Computed values

[EV93] C4H9N7 (space group P2_1/m), at 2 gigapascals (remark: doubtful): electron effective mass = 2.26 electron masses
[HSE06] Mg2TaN3 (space group C2/c), -1.5% uniaxial strain along [010]: electron effective mass = 0.57 electron masses
[r²SCAN+D3(BJ)] As4SO7 (space group P-1), at 4.5 GPa: electron effective mass = 1.04 electron masses
[HSE06+D3] tetragonal CHN, at 3 gigapascals (remark: doubtful): electron effective mass = 1.37 electron masses